First-principles data

| Formula | Space group | System | Theory | Remark | Result |
|---|---|---|---|---|---|
| PbNb2O6 | C2/c | - | HSE | - | energy of formation -2.44 eV/atom |
| CuHg2AlTe4 | I-4 | temperature: 900, bands: hse06, carriers: holes, doping: 19 | strained cells' levels (r2SCAN, without spin-orbit coupling) | - | holes' deformation potential 2.1 eV |
| PbTa3S6 | P63/mcm | - | r²SCAN | - | bulk modulus 72 GPa |
| CdRuSc₂ | P4/mmm | - | linear response in r2SCAN | - | electron-phonon coupling λ 0.28 |
| BiSbTe₃ | R3m | - | HSE | - | theoretical band gap 0.48 eV |
| Hf₂N₃Sc₂ | C2/m | - | r²SCAN | - | theoretical band gap 0.00 eV |
| AlNOZn | Pca2₁ | - | r2SCAN+rVV10 | - | shear modulus 81 GPa; Young's modulus 211 GPa |
| CrB-type BV | Cmcm | - | r²SCAN | - | root-mean-square Fermi velocity 4.52 10⁵ m/s; plasma frequency along a 3.50 eV; plasma frequency along b 4.43 eV; plasma frequency along c 4.38 eV |
| Ca₂Ga₃Li | Cm | - | r²SCAN | - | mean ε2 of the transitions between bands from 800 to 2500 nm 20.5; mean absorption of a small sphere in water from 700 to 1350 nm 5.4 μm² per μm³; mean absorption of a small sphere in water from 400 to 700 nm 16.4 μm² per μm³ |
| YCuTe2 | P2/m | - | r²SCAN | - | bulk modulus 47 GPa |
| Pd₂Te | Pnma | - | r2SCAN, with independent particles | - | film's extinction coefficient k at 365 nm 2.17; film's refractive index n at 365 nm 2.14 |
| Sc3GaO6 | R-3 | temperature: 300, mass of: Ga, mass: 45.0 | Boltzmann equation in the hybrid HSE06, with Ga's mass set to 45 | - | share of the lattice thermal conductivity that is tunnelling between modes at 300 K by the Boltzmann equation in HSE06, with one element's mass changed 6.53 %; share of the heat-carrying phonons' scattering that is by four-phonon collisions at 300 K by the Boltzmann equation in HSE06, with one element's mass changed 2.5 %; free path beyond which half of the heat is carried at 300 K by the Boltzmann equation in HSE06, with one element's mass changed 53.3 nm; lattice thermal conductivity along a at 300 K by the Boltzmann equation in HSE06, with one element's mass changed 14.19 W/(m K); lattice thermal conductivity along b at 300 K by the Boltzmann equation in HSE06, with one element's mass changed 14.19 W/(m K); lattice thermal conductivity along c at 300 K by the Boltzmann equation in HSE06, with one element's mass changed 12.91 W/(m K) |
| Ag₃Hg₂In₃Te₈ | P-4 | temperature: 300, mass of: Hg, mass: 65.4 | Boltzmann equation in r2SCAN+rVV10, with Hg's mass set to 65.4 | - | mean lattice thermal conductivity at 300 K by the Boltzmann equation in r2SCAN, with one element's mass changed 1.03 W/(m K); lattice thermal conductivity in its best direction at 300 K by the Boltzmann equation in r2SCAN, with one element's mass changed 1.04 W/(m K); lattice thermal conductivity in its worst direction at 300 K by the Boltzmann equation in r2SCAN, with one element's mass changed 1.02 W/(m K); ratio of the best direction's lattice thermal conductivity to the worst's at 300 K by the Boltzmann equation in r2SCAN, with one element's mass changed 1.02; mean lattice thermal conductivity with one isotope of each element at 300 K by the Boltzmann equation in r2SCAN, with one element's mass changed 1.03 W/(m K); mean width of the phonons, as a share of their frequency, at 300 K by the Boltzmann equation in r2SCAN, with one element's mass changed 5.62 % |
| LiPd₅ | C2/m | - | r²SCAN | the magnetic order is undecided | largest atomic moment 0.28 μB; magnetisation 0.16 T; size of the spin polarisation at Fermi level 41 %; lead of parallel spins over the best other order 3 meV per magnetic atom |
| AgMg2GaS4 | Pmn21 | temperature: 300, mass of: Ag, mass: 300.0 | Boltzmann equation in r2SCAN, with Ag's mass set to 300 | - | mean lattice thermal conductivity at 300 K by the Boltzmann equation in r2SCAN, with one element's mass changed 2.44 W/(m K); lattice thermal conductivity in its best direction at 300 K by the Boltzmann equation in r2SCAN, with one element's mass changed 2.60 W/(m K); lattice thermal conductivity in its worst direction at 300 K by the Boltzmann equation in r2SCAN, with one element's mass changed 2.18 W/(m K); ratio of the best direction's lattice thermal conductivity to the worst's at 300 K by the Boltzmann equation in r2SCAN, with one element's mass changed 1.19; mean lattice thermal conductivity with one isotope of each element at 300 K by the Boltzmann equation in r2SCAN, with one element's mass changed 2.48 W/(m K); mean width of the phonons, as a share of their frequency, at 300 K by the Boltzmann equation in r2SCAN, with one element's mass changed 2.25 % |
| La2SnO2 | I4/mmm | - | r²SCAN | - | energy of formation -2.74 eV/atom |